First-principles data

crystal & symmetry & system & functional & remark & result \\
\hline
AgBa6N & R-3 & neutral point defect C_i, 32-atom supercell, elemental reference states & PET-MAD-S 1.6 (machine-learned potential) & - & formation enthalpy -0.37 eV \\
monoclinic In$_6$N$_2$P$_3$As & No. 8 & Si-on-As substitution (SiAs), 1-in-4 replacement & DFT-HSE06 & doubtful & total spin magnetic moment of the cell 1 μB \\